Relaxed structures from a DFT study of Mg on Si's site next to P on C's site in SiC (P63mc); 4H polytype

They can include metastable forms, forms that only their symmetry keeps from distorting, and reference structures, such as a clean host or a free molecule. Many lattices were held, and may come from another functional. Learned potentials proposed many of the starting structures, and made any amorphous part.

A supercell with the defect (47 C, 1 Mg, 1 P and 47 Si atoms, charge +1, net moment 2 μB), relaxed in r2SCAN:
96
Lattice="9.2337 5.3311 0 -9.2337 5.3311 0 0 5.3311 10.0772" pbc="T T T"
Si 1.594 2.657 0.015
Si 4.611 2.669 0.003
Si 6.112 5.296 0.01
Si 0.008 5.391 0.011
Si 1.533 8.004 0.004
Si 0.035 10.621 0.017
P -1.5 2.645 1.723
C 1.602 2.663 1.897
C -6.148 5.326 1.888
C 3.076 5.328 1.887
C 6.129 5.282 1.897
C -3.101 5.374 1.885
C 0.028 5.382 1.897
C -4.612 7.996 1.891
C -1.538 8.001 1.891
C 1.541 7.993 1.892
C 4.571 7.998 1.88
C 0.034 10.609 1.903
Si -4.615 4.441 2.52
Si 1.55 4.445 2.527
Si 4.594 4.416 2.529
Si -6.115 7.095 2.526
Si -3.082 7.136 2.526
Si 0.01 7.144 2.534
Si 3.055 7.1 2.518
Si 1.571 9.743 2.529
Si -1.536 9.763 2.535
Si 0.187 1.672 2.589
Si -1.538 4.633 2.559
Si 5.992 7.015 2.556
C 1.545 4.437 4.414
C -1.535 4.465 4.425
C -6.149 7.1 4.411
C -3.072 7.115 4.426
C 0.001 7.116 4.43
C 3.08 7.1 4.41
C 6.141 7.103 4.417
C -4.62 9.768 4.416
C -1.536 9.773 4.43
C 1.549 9.766 4.419
C 4.618 9.77 4.41
C 0.032 12.427 4.442
Si -3.091 5.336 5.033
Si 0.018 5.335 5.035
Si 3.081 5.329 5.043
Si -4.623 7.993 5.035
Si 1.552 7.992 5.033
Si 4.607 8 5.042
Si 7.699 7.997 5.012
Si -3.083 10.662 5.038
Si 0.011 10.655 5.044
Si 3.083 10.66 5.041
Si -7.674 7.997 5.052
Si -1.538 7.999 5.065
C 0.02 5.319 6.912
C -4.642 7.988 6.903
C 1.563 7.988 6.913
C 4.613 8 6.92
C -6.154 10.662 6.929
C -3.083 10.689 6.901
C 0.004 10.681 6.915
C 3.077 10.663 6.927
C 6.136 10.651 6.909
C -1.539 13.33 6.907
C 1.542 13.331 6.927
C -1.545 8.002 7.004
Si -1.541 6.149 7.5
Si -3.173 8.942 7.544
Si 0.064 8.922 7.505
Si 6.15 8.876 7.546
Si -1.545 11.557 7.546
Si 1.545 6.218 7.556
Si -6.165 8.888 7.563
Si 3.088 8.893 7.557
Si -4.623 11.563 7.558
Si 1.546 11.562 7.554
Si 4.61 11.557 7.553
Si 0.001 14.205 7.55
C -1.539 5.915 9.366
Mg -1.557 8.009 9.446
C 3.103 8.903 9.449
C 6.144 8.861 9.442
C -3.301 9.018 9.355
C 0.265 9.039 9.37
C -1.547 11.554 9.445
C 1.554 11.576 9.447
C 4.615 11.56 9.45
C -0.002 14.188 9.447
C 1.533 6.224 9.455
C -6.198 8.888 9.453
C -4.639 11.589 9.45
Si -4.643 8.023 10.055
Si -6.152 10.662 10.073
Si -3.112 10.678 10.056
Si 3.079 10.67 10.074
Si -1.546 13.326 10.074

A supercell with the defect (79 C, 1 Mg, 1 P and 79 Si atoms, charge +1, net moment 2 μB), relaxed in r2SCAN:
160
Lattice="-6.1558 10.6622 0 7.6948 -2.6655 -10.0772 -12.3116 -5.3311 0" pbc="T T T"
Si -6.155 -5.306 -10.073
Si -3.103 -5.334 -10.076
Si 1.531 -2.631 -10.066
Si 4.637 -2.611 -10.06
Si -9.21 -0.008 -10.075
Si 0.01 0.004 -10.072
Si -10.765 2.668 -10.074
Si 4.615 2.659 -10.076
Si 0.058 5.317 -10.063
P -3.064 5.358 -8.334
C -6.15 -5.307 -8.187
C -3.099 -5.328 -8.188
C -7.693 -2.669 -8.186
C -4.614 -2.659 -8.19
C -1.541 -2.665 -8.188
C 1.515 -2.618 -8.181
C 4.649 -2.61 -8.177
C -9.21 -0.001 -8.189
C -6.158 -0.02 -8.189
C -3.076 0.002 -8.188
C 0 0.002 -8.189
C 3.076 0.006 -8.189
C -4.641 2.622 -8.197
C -1.514 2.628 -8.19
C -10.771 2.668 -8.188
C -7.699 2.662 -8.193
C 1.545 2.666 -8.188
C -6.211 5.332 -8.193
C 0.062 5.334 -8.179
Si -4.626 -6.216 -7.557
Si -3.085 -3.55 -7.558
Si -0.008 -3.55 -7.553
Si -6.147 -3.539 -7.553
Si -7.688 -0.897 -7.556
Si -4.613 -0.891 -7.558
Si -1.54 -0.887 -7.561
Si 4.632 -0.845 -7.552
Si -6.174 1.747 -7.564
Si -9.232 1.775 -7.558
Si -3.078 1.774 -7.556
Si 0.015 1.758 -7.554
Si 3.08 1.778 -7.56
Si -7.734 4.439 -7.561
Si 1.525 -0.858 -7.548
Si -4.784 4.347 -7.515
Si -1.365 4.349 -7.498
Si 1.585 4.44 -7.549
Si 0.013 7.117 -7.544
Si -3.074 7.315 -7.484
C -7.699 -6.212 -5.665
C -9.24 -3.556 -5.67
C -3.081 -3.552 -5.657
C -6.152 -3.548 -5.654
C -10.763 -0.889 -5.658
C -7.694 -0.89 -5.665
C -4.614 -0.89 -5.657
C -1.538 -0.887 -5.667
C 1.534 -0.882 -5.657
C -12.313 1.779 -5.654
C -9.235 1.776 -5.664
C -6.159 1.777 -5.673
C -3.078 1.786 -5.665
C 0.001 1.775 -5.66
C -10.777 4.442 -5.666
C -7.698 4.439 -5.673
C -6.149 7.106 -5.663
C -4.637 4.431 -5.647
C -1.512 4.433 -5.636
C -3.077 7.142 -5.627
Si -6.162 -5.332 -5.05
Si -7.705 -2.67 -5.054
Si -1.533 -2.667 -5.055
Si -6.156 0.005 -5.056
Si -3.075 0.009 -5.056
Si -9.23 5.325 -5.054
Si -3.077 5.333 -5.059
Si -4.616 -2.663 -5.023
Si -12.293 0.005 -5.02
Si -9.227 0.001 -5.036
Si -0.002 0.002 -5.034
Si 3.075 0.004 -5.036
Si -13.84 2.681 -5.019
Si -10.77 2.668 -5.036
Si -7.696 2.664 -5.044
Si -4.622 2.655 -5.03
Si -1.534 2.657 -5.024
Si 1.54 2.664 -5.037
Si -6.168 5.332 -5.029
Si -4.625 8.01 -5.019
C -10.781 -2.668 -3.152
C -7.722 -2.678 -3.178
C -6.157 0.022 -3.176
C -3.073 0.023 -3.171
C -7.691 2.665 -3.157
C -12.334 5.313 -3.179
C -9.213 5.315 -3.181
C -3.079 5.328 -3.165
C -7.672 7.987 -3.172
C -9.239 -5.334 -3.149
C -4.619 -2.671 -3.08
C -12.306 0.002 -3.142
C -9.233 -0.001 -3.148
C -0.002 -0.001 -3.146
C -13.85 2.661 -3.142
C -10.771 2.665 -3.148
C -4.618 2.662 -3.146
C -1.539 2.667 -3.144
C -6.155 5.329 -3.147
C -4.615 7.996 -3.141
Si -6.232 -1.741 -2.57
Si -3.014 -1.742 -2.577
Si -10.775 6.12 -2.551
Si -10.774 -4.443 -2.518
Si -7.699 -4.449 -2.53
Si -12.312 -1.775 -2.518
Si -9.249 -1.779 -2.523
Si -13.852 0.883 -2.52
Si -10.769 0.89 -2.514
Si -7.699 0.894 -2.524
Si -4.617 0.889 -2.524
Si -1.531 0.898 -2.517
Si -12.314 3.542 -2.515
Si -9.227 3.545 -2.523
Si -15.385 3.552 -2.516
Si -6.156 3.551 -2.52
Si -3.078 3.554 -2.522
Si -7.693 6.214 -2.526
Si -4.613 6.216 -2.521
Si -6.143 8.886 -2.517
C -6.411 -1.63 -0.727
C -2.808 -1.621 -0.715
C -10.771 5.946 -0.731
C -10.772 -4.443 -0.624
C -12.318 -1.77 -0.626
C -9.278 -1.778 -0.628
C -13.858 0.873 -0.627
C -10.775 0.887 -0.622
C -7.709 0.905 -0.629
C -4.614 0.889 -0.625
C -1.516 0.92 -0.623
C -12.332 3.512 -0.624
C -9.215 3.521 -0.629
C -15.38 3.551 -0.624
C -6.152 3.554 -0.625
C -3.082 3.554 -0.626
C -13.85 6.216 -0.633
C -7.692 6.217 -0.628
C -4.611 6.216 -0.625
Mg -10.776 7.986 -0.604
C -6.116 8.887 -0.624
Si -7.745 -2.672 -0.004
Si -12.314 0.003 -0.001
Si -9.242 -0.002 0
Si -13.857 2.642 0
Si -10.774 2.662 -0.002
Si -4.616 2.673 0
Si -15.391 5.326 -0.004
Si -12.32 5.293 -0.016
Si -9.225 5.305 -0.008
Si -6.148 5.329 -0.001

A supercell with the defect (47 C, 1 Mg, 1 P and 47 Si atoms, charge +1, net moment 2 μB), relaxed in HSE06:
96
Lattice="9.2337 5.3311 0 -9.2337 5.3311 0 0 5.3311 10.0772" pbc="T T T"
Si 1.6 2.647 0.009
Si -3.094 5.394 0.023
Si 0.017 5.392 0.022
Si -4.612 7.991 0.003
Si 1.534 7.99 0.003
Si 4.555 7.976 0.014
P -1.539 2.713 1.718
C 1.596 2.667 1.891
C -6.152 5.329 1.888
C 3.076 5.329 1.887
C 6.133 5.289 1.885
C -3.105 5.389 1.906
C 0.029 5.39 1.906
C -4.616 7.998 1.892
C -1.538 8.006 1.893
C 1.54 7.998 1.892
C 4.562 7.997 1.894
C 0.024 10.62 1.884
Si -4.624 4.446 2.528
Si 1.549 4.446 2.527
Si 4.6 4.423 2.52
Si -6.121 7.1 2.525
Si 3.045 7.098 2.526
Si -3.084 7.152 2.537
Si 0.009 7.152 2.536
Si -1.538 9.774 2.528
Si 1.559 9.754 2.52
Si 0.167 1.683 2.555
Si -1.538 4.657 2.596
Si 5.991 7.014 2.558
C 1.544 4.438 4.41
C -1.537 4.477 4.448
C -6.151 7.101 4.412
C -3.074 7.119 4.433
C 0.001 7.119 4.433
C 3.077 7.1 4.412
C 6.139 7.104 4.421
C -4.619 9.771 4.414
C -1.537 9.775 4.427
C 1.545 9.771 4.413
C 4.616 9.769 4.411
C 0.02 12.435 4.419
Si -3.095 5.338 5.046
Si 0.021 5.338 5.046
Si 3.079 5.329 5.04
Si -7.681 7.998 5.044
Si -4.625 7.996 5.031
Si 1.55 7.996 5.031
Si 4.606 7.998 5.044
Si 7.697 8.003 5.014
Si -3.082 10.662 5.034
Si 0.007 10.663 5.033
Si 3.08 10.66 5.04
Si -1.537 8.001 5.065
C 0.027 5.315 6.908
C -4.638 7.988 6.91
C 1.564 7.987 6.91
C 4.615 7.993 6.921
C 6.131 10.647 6.907
C -6.154 10.659 6.927
C -3.081 10.682 6.912
C 0.005 10.684 6.91
C 3.078 10.66 6.927
C -1.538 13.328 6.91
C 1.544 13.325 6.922
C -1.536 7.988 7.005
Si -1.538 6.11 7.541
Si -3.14 8.919 7.493
Si 0.068 8.921 7.495
Si -1.538 11.558 7.549
Si 1.542 6.215 7.555
Si -6.168 8.887 7.555
Si 3.092 8.887 7.555
Si 6.151 8.874 7.555
Si 4.615 11.546 7.555
Si -4.626 11.558 7.555
Si 1.549 11.558 7.554
Si 0.006 14.205 7.555
C -1.538 5.961 9.353
Mg -1.536 7.976 9.442
C 6.138 8.845 9.449
C -6.185 8.886 9.449
C 3.113 8.887 9.447
C -3.352 9.049 9.367
C 0.276 9.048 9.364
C -4.64 11.562 9.45
C 1.565 11.562 9.449
C 0.02 14.175 9.449
C 1.534 6.216 9.451
C -1.538 11.55 9.452
C 4.623 11.547 9.451
Si 6.163 10.624 10.055
Si -6.162 10.657 10.076
Si 3.087 10.657 10.074
Si -1.537 13.334 10.072
Si -0.005 15.955 10.054

A supercell with the defect (47 C, 1 Mg, 1 P and 47 Si atoms, charge +1, net moment 2 μB), relaxed in PBEsol:
96
Lattice="9.2337 5.3311 0 -9.2337 5.3311 0 0 5.3311 10.0772" pbc="T T T"
Si 1.576 2.665 0.004
Si 4.614 2.671 0.006
Si 6.125 5.304 0.004
Si 0.009 5.375 0.002
Si 1.535 8.002 0.006
Si 0.022 10.633 0.008
P -1.518 2.652 1.728
C 1.596 2.666 1.891
C -6.15 5.327 1.887
C 3.076 5.328 1.887
C 6.131 5.283 1.895
C -3.101 5.374 1.889
C 0.029 5.38 1.895
C -4.613 7.995 1.89
C -1.537 8.002 1.89
C 1.541 7.995 1.891
C 4.57 7.998 1.885
C 0.029 10.613 1.899
Si -4.617 4.442 2.522
Si 1.546 4.444 2.525
Si 4.593 4.417 2.527
Si -6.122 7.098 2.524
Si -3.081 7.139 2.528
Si 0.008 7.143 2.531
Si 3.052 7.098 2.521
Si 1.567 9.747 2.528
Si -1.537 9.766 2.533
Si 0.181 1.676 2.59
Si -1.536 4.636 2.574
Si 5.989 7.013 2.573
C 1.545 4.437 4.413
C -1.536 4.469 4.437
C -6.152 7.099 4.409
C -3.073 7.115 4.423
C 0.001 7.117 4.426
C 3.08 7.099 4.409
C 6.137 7.102 4.431
C -4.619 9.768 4.415
C -1.536 9.773 4.427
C 1.548 9.768 4.417
C 4.616 9.769 4.409
C 0.029 12.429 4.444
Si -3.094 5.338 5.035
Si 0.019 5.338 5.038
Si 3.081 5.328 5.042
Si -4.624 7.992 5.029
Si 1.55 7.992 5.031
Si 4.604 8 5.047
Si 7.698 8 5.013
Si -3.082 10.661 5.037
Si 0.009 10.656 5.042
Si 3.081 10.66 5.041
Si -7.676 7.998 5.054
Si -1.538 7.999 5.063
C 0.025 5.32 6.91
C -4.641 7.984 6.9
C 1.564 7.985 6.907
C 4.612 7.999 6.924
C -6.151 10.66 6.929
C -3.078 10.688 6.902
C 0.003 10.686 6.91
C 3.075 10.661 6.928
C 6.13 10.65 6.906
C -1.538 13.333 6.908
C 1.544 13.331 6.93
C -1.541 7.999 6.993
Si -1.541 6.141 7.509
Si -3.159 8.933 7.52
Si 0.071 8.926 7.515
Si 6.152 8.878 7.549
Si -1.541 11.56 7.546
Si 1.547 6.219 7.555
Si -6.161 8.887 7.561
Si 3.084 8.89 7.56
Si -4.619 11.56 7.556
Si 1.544 11.56 7.557
Si 4.609 11.553 7.553
Si 0.003 14.209 7.553
C -3.32 9.03 9.344
C -1.543 5.93 9.356
C 6.145 8.861 9.443
C 0.249 9.036 9.356
C -4.631 11.582 9.448
C -1.541 11.56 9.444
C 1.556 11.579 9.448
C 4.613 11.553 9.449
C 0.007 14.191 9.448
C 1.537 6.223 9.452
Mg -1.548 8.006 9.469
C -6.184 8.888 9.451
C 3.106 8.894 9.451
Si -6.153 10.664 10.074
Si -3.095 10.693 10.069
Si 3.076 10.664 10.074
Si -1.54 13.333 10.074
Si 4.587 13.334 10.07

A supercell with the defect (47 C, 1 Mg, 1 P and 47 Si atoms, charge +1, net moment 2 μB), relaxed in RPBE:
96
Lattice="9.2337 5.3311 0 -9.2337 5.3311 0 0 5.3311 10.0772" pbc="T T T"
Si 1.579 2.664 0.006
Si 4.613 2.671 0.005
Si 6.121 5.303 0.006
Si 0.008 5.378 0.004
Si 1.534 8.003 0.006
Si 0.025 10.631 0.01
P -1.514 2.649 1.732
C 1.597 2.666 1.893
C -6.149 5.327 1.887
C 3.076 5.328 1.887
C 6.131 5.282 1.896
C -3.101 5.373 1.888
C 0.029 5.38 1.895
C -4.613 7.995 1.891
C -1.538 8.001 1.89
C 1.541 7.995 1.892
C 4.571 7.998 1.883
C 0.029 10.612 1.9
Si -4.617 4.442 2.522
Si 1.547 4.444 2.526
Si 4.593 4.417 2.527
Si -6.121 7.097 2.524
Si -3.081 7.138 2.528
Si 0.008 7.143 2.532
Si 3.053 7.099 2.521
Si 1.568 9.747 2.529
Si -1.537 9.765 2.534
Si 0.182 1.675 2.591
Si -1.536 4.634 2.572
Si 5.99 7.013 2.57
C 1.545 4.437 4.413
C -1.535 4.468 4.435
C -6.151 7.099 4.409
C -3.072 7.115 4.423
C 0.001 7.117 4.426
C 3.08 7.099 4.409
C 6.138 7.103 4.429
C -4.619 9.768 4.415
C -1.536 9.773 4.427
C 1.548 9.767 4.417
C 4.616 9.769 4.409
C 0.03 12.429 4.445
Si -3.093 5.338 5.034
Si 0.018 5.338 5.037
Si 3.081 5.329 5.042
Si -4.624 7.992 5.03
Si 1.55 7.992 5.031
Si 4.605 8 5.046
Si 7.698 8 5.012
Si -3.082 10.661 5.036
Si 0.009 10.656 5.042
Si 3.081 10.66 5.041
Si -7.675 7.998 5.053
Si -1.538 7.999 5.063
C 0.025 5.32 6.91
C -4.641 7.985 6.9
C 1.564 7.986 6.908
C 4.613 7.999 6.924
C -6.151 10.661 6.929
C -3.079 10.689 6.902
C 0.003 10.686 6.911
C 3.075 10.662 6.928
C 6.131 10.651 6.907
C -1.538 13.333 6.908
C 1.544 13.332 6.93
C -1.542 8 6.995
Si -1.541 6.143 7.506
Si -3.161 8.935 7.523
Si 0.069 8.926 7.513
Si 6.152 8.878 7.548
Si -1.541 11.56 7.546
Si 1.546 6.219 7.555
Si -6.161 8.888 7.561
Si 3.085 8.891 7.56
Si -4.62 11.56 7.557
Si 1.545 11.561 7.556
Si 4.609 11.554 7.553
Si 0.002 14.208 7.552
C -3.315 9.027 9.346
C -1.543 5.926 9.357
C 6.145 8.861 9.442
C 0.251 9.037 9.358
C -4.633 11.583 9.449
C -1.542 11.559 9.443
C 1.555 11.578 9.447
C 4.614 11.555 9.449
C 0.005 14.19 9.448
C 1.535 6.224 9.453
Mg -1.55 8.006 9.471
C -6.187 8.888 9.451
C 3.105 8.897 9.45
Si -6.153 10.663 10.074
Si -3.098 10.691 10.066
Si 3.076 10.666 10.073
Si -1.541 13.332 10.074
Si 4.587 13.337 10.067
